Calculated properties

Task: estimate the G0W0@ωB97X-D3(BJ)//ωB97X-D3(BJ) result for gaseous SnPhCl3 (name: trichloro(phenyl)tin) (remark: not checked against measurements).
Answer: binding energy of occupied level 8, counted from the highest, with levels of like energy grouped 13.5 eV, binding energy of occupied level 9, counted from the highest, with levels of like energy grouped 14.3 eV, binding energy of occupied level 10, counted from the highest, with levels of like energy grouped 15.2 eV, binding energy of occupied level 11, counted from the highest, with levels of like energy grouped 15.7 eV, binding energy of occupied level 12, counted from the highest, with levels of like energy grouped 16.0 eV and binding energy of occupied level 13, counted from the highest, with levels of like energy grouped 16.8 eV

Task: estimate the G0W0@ωB97X-D3(BJ)//ωB97X-D3(BJ) result for gaseous In(OH)3 (name: trihydroxoindium) (remark: not checked against measurements).
Answer: binding energy of occupied level 8, counted from the highest, with levels of like energy grouped 25.5 eV and binding energy of occupied level 9, counted from the highest, with levels of like energy grouped 30.4 eV

Task: estimate the G0W0@ωB97X-D3(BJ)//ωB97X-D3(BJ) result for gaseous Zn(CH2tBu)Cl (name: chloro(neopentyl)zinc) (remark: not checked against measurements).
Answer: binding energy of occupied level 8, counted from the highest, with levels of like energy grouped 14.3 eV, binding energy of occupied level 9, counted from the highest, with levels of like energy grouped 15.5 eV, binding energy of occupied level 10, counted from the highest, with levels of like energy grouped 15.7 eV, binding energy of occupied level 11, counted from the highest, with levels of like energy grouped 17.3 eV, binding energy of occupied level 12, counted from the highest, with levels of like energy grouped 17.4 eV and binding energy of occupied level 13, counted from the highest, with levels of like energy grouped 17.5 eV

Task: estimate the G0W0@ωB97X-D3(BJ)//ωB97X-D3(BJ) result for gaseous SnH(CF3) (name: hydrido(trifluoromethyl)tin) (remark: not checked against measurements).
Answer: binding energy of occupied level 8, counted from the highest, with levels of like energy grouped 19.3 eV, binding energy of occupied level 9, counted from the highest, with levels of like energy grouped 22.8 eV, binding energy of occupied level 10, counted from the highest, with levels of like energy grouped 37.4 eV and binding energy of occupied level 11, counted from the highest, with levels of like energy grouped 39.8 eV

Q: What does G0W0@ωB97X-D3(BJ)//ωB97X-D3(BJ) give for gaseous Ga(NEtMe)3 (name: tris(ethylmethylamido)gallium) (remark: not checked against measurements)?
A: The binding energy of occupied level 8, counted from the highest, with levels of like energy grouped is 13.6 eV, the binding energy of occupied level 9, counted from the highest, with levels of like energy grouped is 13.7 eV, the binding energy of occupied level 10, counted from the highest, with levels of like energy grouped is 14.2 eV, the binding energy of occupied level 11, counted from the highest, with levels of like energy grouped is 14.6 eV, the binding energy of occupied level 12, counted from the highest, with levels of like energy grouped is 14.9 eV and the binding energy of occupied level 13, counted from the highest, with levels of like energy grouped is 15.4 eV.

Task: estimate the G0W0@ωB97X-D3(BJ)//ωB97X-D3(BJ) result for gaseous Mg(SiMe3)Cl (name: chloro(trimethylsilyl)magnesium) (remark: not checked against measurements).
Answer: binding energy of occupied level 8, counted from the highest, with levels of like energy grouped 22.0 eV, binding energy of occupied level 9, counted from the highest, with levels of like energy grouped 22.9 eV and binding energy of occupied level 10, counted from the highest, with levels of like energy grouped 23.6 eV

Q: What does G0W0@ωB97X-D3(BJ)//ωB97X-D3(BJ) give for gaseous InCl2Br (name: bromodichloroindium) (remark: not checked against measurements)?
A: The binding energy of occupied level 8, counted from the highest, with levels of like energy grouped is 24.2 eV, the binding energy of occupied level 9, counted from the highest, with levels of like energy grouped is 24.5 eV, the binding energy of occupied level 10, counted from the highest, with levels of like energy grouped is 25.0 eV, the binding energy of occupied level 11, counted from the highest, with levels of like energy grouped is 26.6 eV, the binding energy of occupied level 12, counted from the highest, with levels of like energy grouped is 26.6 eV and the binding energy of occupied level 13, counted from the highest, with levels of like energy grouped is 26.8 eV.